r²SCAN predicts that Hf on the Ti site (HfTi) (next to 8 Ir and 4 Ti) in Ti5MnIr6 [P2/m, No. 10] (on 1 of 10 sublattice sites) (remark: not the ground state) has a density of states within about 0.4 eV of the Fermi energy of 0.579 states/eV per atom, an electron spin polarization in an energy window around EF of -3.16 %, a net spin magnetization integrated over the cell of 9.189 μB and a highest spin magnetic moment among all atomic sites of 3.995 μB.

HSE06 gives Sn on the Ga site (SnGa) in TaZn2Ga4 [I4/mmm, No. 139] (on 1 of 16 sublattice sites) a density of states within about 0.4 eV of the Fermi energy of 0.330 states/eV per atom.

PBEsol predicts that a neutral Zn-on-La antisite (ZnLa) (site 1 of 2) in La3ZnO6 [Cmc21, No. 36] (simulation box of 40 atoms) has a density of states within about 0.4 eV of the Fermi energy of 0.956 states/eV per atom.

AM05 predicts that Na on the Nb site (NaNb) in cubic BaNbO3 (on 1 of 8 sublattice sites) (remark: doubtful) has a density of states within about 0.4 eV of the Fermi energy of 0.211 states/eV per atom.

r²SCAN gives a neutral Zn self-interstitial (Zn_i) in BaMgZn2Al2 [P-3m1, No. 164] (simulation box of 24 atoms) a density of states within about 0.4 eV of the Fermi energy of 0.419 states/eV per atom.

r²SCAN predicts that Ba2LaHfO6 [C2/m, No. 12] has a density of states within about 0.4 eV of the Fermi energy of 0.874 states/eV per atom.

WC gives a neutral Cu vacancy (VCu) in W2RuCuAl4 [Pmm2, No. 25] (simulation box of 32 atoms) a density of states within about 0.4 eV of the Fermi energy of 0.554 states/eV per atom.

r2SCAN+D3(BJ)-ATM gives Hf8CN4 [R-3m] a density of states within about 0.4 eV of the Fermi energy of 0.417 states/eV per atom.